luneburgite Mg3[BPO4(OH)3]2·6H2O; r2SCAN+rVV10; shear modulus: 37.4 GPa; Young's modulus: 92.1 GPa; Poisson ratio: 0.23; density: 2.27 g/cm³; hydrostatic bulk modulus: 56.0 GPa; universal anisotropy index: 0.50 [lab value: density 2.204 g/cm³ (lünebergite, X-ray density)]
SnTiRh2 (I4/mmm); r2SCAN; shear modulus: 77.5 GPa; Young's modulus: 206 GPa; Poisson ratio: 0.33; density: 9.96 g/cm³; hydrostatic bulk modulus: 203 GPa; universal anisotropy index: 0.75
ZnAgYF6 (P-31c); r2SCAN; shear modulus: 13.3 GPa; Young's modulus: 36.6 GPa; Poisson ratio: 0.37; density: 4.63 g/cm³; hydrostatic bulk modulus: 37.4 GPa; universal anisotropy index: 1.6
SnSc4GeC2 (P-6m2); r2SCAN; shear modulus: 73.7 GPa; Young's modulus: 179 GPa; Poisson ratio: 0.21; density: 4.70 g/cm³; hydrostatic bulk modulus: 105 GPa; universal anisotropy index: 0.06
In2CuNi3Hf2 (P3m1); r2SCAN; shear modulus: 63.4 GPa; Young's modulus: 167 GPa; Poisson ratio: 0.31; density: 10.8 g/cm³; hydrostatic bulk modulus: 150 GPa; universal anisotropy index: 0.08
chromium(II,III) oxide (I41/amd); r2SCAN+U; shear modulus: 72.4 GPa; Young's modulus: 190 GPa; Poisson ratio: 0.31; density: 5.02 g/cm³; hydrostatic bulk modulus: 154 GPa; universal anisotropy index: 0.57
Ba4Sb6O19 (I23); r2SCAN; shear modulus: 58.2 GPa; Young's modulus: 147 GPa; Poisson ratio: 0.26; density: 6.02 g/cm³; hydrostatic bulk modulus: 103 GPa; universal anisotropy index: 0.26
NiCuAsS2 (Cmc21); r2SCAN; shear modulus: 42.8 GPa; Young's modulus: 113 GPa; Poisson ratio: 0.32; density: 5.43 g/cm³; hydrostatic bulk modulus: 107 GPa; universal anisotropy index: 0.81
Hg4OF6 (P63mc); r2SCAN; shear modulus: 18.4 GPa; Young's modulus: 51.8 GPa; Poisson ratio: 0.41; density: 9.81 g/cm³; hydrostatic bulk modulus: 97.0 GPa; universal anisotropy index: 0.23
full-Heusler FeCo2Ge; r2SCAN; shear modulus: 103 GPa; Young's modulus: 265 GPa; Poisson ratio: 0.29; density: 8.82 g/cm³; hydrostatic bulk modulus: 212 GPa; universal anisotropy index: 0.63
CuBaP2O7 (P-1); r2SCAN; shear modulus: 32.9 GPa; Young's modulus: 84.6 GPa; Poisson ratio: 0.28; density: 4.36 g/cm³; hydrostatic bulk modulus: 56.6 GPa; universal anisotropy index: 1.8
Cu4PtPd3 (P4/mmm); r2SCAN; shear modulus: 40.9 GPa; Young's modulus: 114 GPa; Poisson ratio: 0.40; density: 12 g/cm³; hydrostatic bulk modulus: 181 GPa; universal anisotropy index: 14
Mo2VTaB4 (Amm2); r2SCAN; shear modulus: 215 GPa; Young's modulus: 524 GPa; Poisson ratio: 0.22; density: 9.48 g/cm³; hydrostatic bulk modulus: 308 GPa; universal anisotropy index: 0.08
Ga3AgAs2Se2 (P-4m2); r2SCAN; shear modulus: 28.4 GPa; Young's modulus: 74.1 GPa; Poisson ratio: 0.31; density: 5.44 g/cm³; hydrostatic bulk modulus: 63.7 GPa; universal anisotropy index: 0.41
RuTaTi4 (C2/m); r2SCAN; shear modulus: 65.4 GPa; Young's modulus: 172 GPa; Poisson ratio: 0.31; density: 8.04 g/cm³; hydrostatic bulk modulus: 154 GPa; universal anisotropy index: 0.13
KAuN4O12 (P21/c); r2SCAN; shear modulus: 4.7 GPa; Young's modulus: 12.4 GPa; Poisson ratio: 0.32; density: 3.08 g/cm³; hydrostatic bulk modulus: 11.0 GPa; universal anisotropy index: 1.9 [lab value: density 3.11 g/cm³ (X-ray density, X-ray diffraction)]